DFT results

We ran r2SCAN+rVV10 on Al_4 adsorbed on C54-phase TiSi2(001), clean surface (lowest heaped or upright form) (remark: the thin slab distorts; the surface is metastable, as it has a lower form) and found that its shortest Al-Al distance in the cluster is 2.63 angstrom, its distance to the nearest surface Si atom is 2.40 angstrom, its Hirshfeld net spin population N↑ − N↓ of the cluster is 0.0 Bohr magnetons and its E_adh (vs. isolated cluster at its as-adsorbed geometry, positive if bound) is 7.52 eV.